With optB86b-vdW, we obtain for intermetallic Ti6PdSn [P3] a density of states within about 0.4 eV of the Fermi energy of 1.212 states/eV per atom. With revTPSS, we obtain for BaV4O6 [P4/mmm] a density of states within about 0.4 eV of the Fermi energy of 0.410 states/eV per atom. With HSE06, we obtain for Ba3Cu6SiGe2 [C2/m] ((001)-plane biaxial strain: +0.75%) a density of states within about 0.4 eV of the Fermi energy of 0.298 states/eV per atom and an average in-plane normal stress (+ tensile, − compressive) of 1.161 GPa. Calculations on intermetallic MgRh4Al3 [P4/mmm] with r2SCAN yield a density of states within about 0.4 eV of the Fermi energy of 0.182 states/eV per atom. With N12, we obtain for intermetallic Ta5Ga6 [Cmmm] (at p = 5 GPa) a density of states within about 0.4 eV of the Fermi energy of 0.443 states/eV per atom. With LDA, we obtain for intermetallic ZrTiMn2Co2 [P-4m2] a density of states within about 0.4 eV of the Fermi energy of 1.411 states/eV per atom, a degree of spin polarisation around EF of -2.71 % and a maximum spin magnetic moment on a single atom of 0.384 Bohr magnetons. Calculations on Ca3Au2Zn2Sb4 (calcium gold zinc antimonide) [P-3m1] ((0001)-plane biaxial strain: +2.4%) with HSE06 yield a density of states within about 0.4 eV of the Fermi energy of 0.068 states/eV per atom. With optPBE-vdW, we obtain for TiNbMo14 [Cmmm] (+3% uniaxial strain along [001]) a density of states within about 0.4 eV of the Fermi energy of 0.625 states/eV per atom. Calculations on intermetallic Sr8Ir4CoPt3 [R3m] with PBEsol yield a density of states within about 0.4 eV of the Fermi energy of 0.747 states/eV per atom, a degree of spin polarisation around EF of -18.52 % and a maximum spin magnetic moment on a single atom of 1.466 Bohr magnetons. Calculations on MgAs4Se8 [C2/m] with HLE17 (remark: doubtful: the cells may differ in a second way, such as a distortion that only some of them made, so their differences needn't come from the stated change) yield a density of states within about 0.4 eV of the Fermi energy of 0.347 states/eV per atom. With HSE06, we obtain for Hf2SnV2Se10 (hafnium tin vanadium selenide) [P-3m1] a density of states within about 0.4 eV of the Fermi energy of 0.193 states/eV per atom, a degree of spin polarisation around EF of 88.70 % and a maximum spin magnetic moment on a single atom of 1.427 Bohr magnetons. With PBEsol+SOC, we obtain for NiAg [Pmma] (no spin) a density of states within about 0.4 eV of the Fermi energy of 1.686 states/eV per atom and an E − E(FM start) of 1.99 meV per Ni atom. Calculations on PdNi7Si8 (palladium nickel silicide) [Cm] ((010) biaxial strain, ε∥ = +2%, ε⊥ = 0) with PBEsol yield a density of states within about 0.4 eV of the Fermi energy of 0.302 states/eV per atom, an energy relative to the unstrained structure of 11.02 meV per atom and an average in-plane normal stress (+ tensile, − compressive) of 6.912 GPa. With PBEsol, we obtain for BeTl2PbTe4 (beryllium thallium lead telluride) [Fmm2] (at the lattice parameters of BeTl2GeTe4) a density of states within about 0.4 eV of the Fermi energy of 0.329 states/eV per atom. Calculations on intermetallic Mo4Mn5CrCo2 [C2/m] with r2SCAN yield a density of states within about 0.4 eV of the Fermi energy of 1.064 states/eV per atom, a Voigt–Reuss–Hill shear modulus of 138.4 GPa, an E_Hill of 359.4 GPa, a ν_VRH of 0.299, a longitudinal sound velocity vl (polycrystalline) of 7.134 km/s and a polycrystalline shear wave velocity of 3.822 km/s. Calculations on intermetallic PtFe6Ni7 [P4/mmm] with PBEsol (remark: doubtful: the average over energy may be far from the value at the Fermi level itself, and can even change the other way) yield a density of states within about 0.4 eV of the Fermi energy of 0.926 states/eV per atom. Calculations on Al3B5Sb5As3 [P3m1] with TPSS yield a density of states within about 0.4 eV of the Fermi energy of 0.142 states/eV per atom. With PBEsol, we obtain for Hf3Zr2VN6 (hafnium zirconium vanadium nitride) [P3m1] a density of states within about 0.4 eV of the Fermi energy of 0.406 states/eV per atom. With r2SCAN+rVV10, we obtain for Cr5B3 (chromium boride) [I4/mcm] (strained +2.25% in shear between [001] and [100]) a density of states within about 0.4 eV of the Fermi energy of 0.747 states/eV per atom. Calculations on HfW2AlC2 (hafnium tungsten aluminum carbide) [P63/mmc] with r2SCAN yield a density of states within about 0.4 eV of the Fermi energy of 0.426 states/eV per atom. With HISS, we obtain for Ba3NiRu2Ir3As6 [F222] ((100) biaxial strain, ε∥ = +2.4%, ε⊥ = 0) a density of states within about 0.4 eV of the Fermi energy of 0.437 states/eV per atom. Calculations on SrCd2YTe4 (strontium cadmium yttrium telluride) [Imma] (Imma atomic arrangement with 46% mixed pairs) with r2SCAN (remark: doubtful: the average over energy may be far from the value at the Fermi level itself, and can even change the other way) yield a density of states within about 0.4 eV of the Fermi energy of 0.378 states/eV per atom. Calculations on VCo4Ga3 [Cmmm] (Cmmm order with 33% unlike pairs) with r2SCAN+rVV10 yield a density of states within about 0.4 eV of the Fermi energy of 0.420 states/eV per atom, a degree of spin polarisation around EF of 38.27 % and a maximum spin magnetic moment on a single atom of 0.813 Bohr magnetons. Calculations on Ti3Se5 (titanium selenide) [C2/c] ([010] axis strained uniaxially by +3.6%) with GFN1-xTB (tight binding) yield a density of states within about 0.4 eV of the Fermi energy of 2.452 states/eV per atom. With LAK, we obtain for Ba3Tl2O6 (barium thallium oxide) [I4/mmm] a density of states within about 0.4 eV of the Fermi energy of 0.065 states/eV per atom. Calculations on intermetallic VPt4 [C2/m] (at the lattice parameters of VAu4) with HSE12s yield a density of states within about 0.4 eV of the Fermi energy of 0.920 states/eV per atom. Calculations on Sr4Cr2C (strontium chromium carbide) [I41/amd] with AM05 (remark: not the ground state) yield a density of states within about 0.4 eV of the Fermi energy of 0.840 states/eV per atom, a degree of spin polarisation around EF of 7.51 % and a maximum spin magnetic moment on a single atom of 4.937 Bohr magnetons. With rMGGAC, we obtain for Ba2MnNbO6 (barium manganese niobium oxide) [Fm-3m] (non-spin-polarized) a density of states within about 0.4 eV of the Fermi energy of 0.564 states/eV per atom. Calculations on TaSi2 (tantalum silicide) [Pnma] with HSE06 yield a density of states within about 0.4 eV of the Fermi energy of 0.300 states/eV per atom. With PBEsol, we obtain for Ti3C2As [P63/mmc] ((10-10)-plane biaxial strain: -1%) a density of states within about 0.4 eV of the Fermi energy of 0.425 states/eV per atom, an energy relative to the unstrained structure of 1.994 meV per atom and an average in-plane normal stress (+ tensile, − compressive) of -3.010 GPa. Calculations on Ni2Au3CuSn6 [P-31c] with r2SCAN yield a density of states within about 0.4 eV of the Fermi energy of 0.379 states/eV per atom and an energy relative to the P-31m ordering with 67% unlike pairs of 0.834 meV per atom. Calculations on Ba2Nb5O9 (barium niobium oxide) [P4/mmm] ((001) biaxial strain, ε∥ = +3%, ε⊥ = 0) with WC yield a density of states within about 0.4 eV of the Fermi energy of 0.220 states/eV per atom.